First-principles data

Within rev-vdW-DF2, monoclinic As1 S6 Sb3 (P2_1/m) (remark: doubtful: the gap is so narrow that the bands may be inverted) is found to have an electron effective mass of 0.26 electron masses.
orthorhombic Cd3 S1 Te2 (Imm2) was studied in DFT (LDA), where its electron effective mass equals 0.06 electron masses.
SeO2 (P212121) (at 1 GPa) was studied in rev-vdW-DF2, where its electron effective mass equals 0.80 electron masses.
Within DFT (LDA), CdI2-type YbI2 (P-3m1) is found to have an electron effective mass of 0.53 electron masses.
Within r²SCAN+D3(BJ), C14H4S12 (P-1) (-2% biaxial strain in the (001) plane) is found to have an electron effective mass of 2.44 electron masses.
orthorhombic In2 Se5 Sr2 (Ima2) was studied in DFT-PBEsol, where its electron effective mass equals 0.26 electron masses.
CBrN (Imm2) was studied in DFT (LDA), where its electron effective mass equals 0.90 electron masses.
Within hybrid DFT (HSE06), rhombohedral ordered Mg0.25Cd0.75Te0.25Se0.75 (R3m) is found to have an electron effective mass of 0.14 electron masses.
Within DFT (LDA), SrPbH2O2ClBr (P3m1) is found to have an electron effective mass of 0.44 electron masses.
Within DFT (r2SCAN), trigonal Mg1 Pb1 Te4 Zn2 (P3m1) is found to have an electron effective mass of 0.71 electron masses.
NaHg2GaS4 (I-42m) (+1.5% biaxial strain in the (001) plane) was studied in DFT (LDA), where its electron effective mass equals 0.11 electron masses.
Within DFT-PBEsol, Li6PO5Br (F-43m) (+1.5% biaxial strain in the (001) plane, other dimensions held) is found to have an electron effective mass of 0.53 electron masses.
C2N4O4Se3 (C2/c) was studied in HSE06+D3(BJ), where its electron effective mass equals 2.01 electron masses.
Within DFT (r2SCAN), tetragonal Bi3 Li4 Sb1 Sr4 (I4mm) (+1.5% axial strain in the [100] direction) (remark: doubtful) is found to have an electron effective mass of 0.54 electron masses.
Within TASK, trigonal Mg2 S4 Sn1 (P-3m1) is found to have an electron effective mass of 0.54 electron masses.
trigonal O1 Rb6 Se2 (P-3m1) was studied in hybrid DFT (HSE06), where its electron effective mass equals 0.30 electron masses.
Within DFT-PBEsol, cubic F6 K1 Sb1 (Fm-3m) (+1.5% [001] uniaxial strain, lateral dimensions fixed) is found to have an electron effective mass of 1.12 electron masses.
rhombohedral Al1 Lu1 O3 (R-3c) was studied in DFT-PBEsol, where its electron effective mass equals 0.33 electron masses.
monoclinic Hf2 O8 Si1 Ti1 (P2/m) was studied in rev-vdW-DF2 (remark: doubtful), where its electron effective mass equals 1.34 electron masses.
In3Al2P5 (R3m) was studied in DFT (r2SCAN), where its electron effective mass equals 0.37 electron masses.
Within r²SCAN+rVV10, MgLa2ZrO6 (R-3) (+1% biaxial strain in the (0001) plane) is found to have an electron effective mass of 2.02 electron masses.
monoclinic B2 O9 S2 (C2) (P = 3 GPa) was studied in MS1, where its electron effective mass equals 0.62 electron masses.
Within DFT-PBEsol, InScZnO4 (R3m) (+1% biaxial strain in the (0001) plane) is found to have an electron effective mass of 0.26 electron masses.
Within hybrid DFT (HSE06), rhombohedral Cs1 O3 Rb1 Sn2 (R-3m) (+1.2% [1-100]/[0001] shear strain) is found to have an electron effective mass of 0.34 electron masses.